RuO adsorbed on Ru(0001) precovered with 3.9 O per nm², 1.02 nm² cell
functional: rev-vdW-DF2
shortest bond from adsorbate Ru to surface Ru: 2.46 Å
Ru-O bond length within the adsorbate: 1.69 Å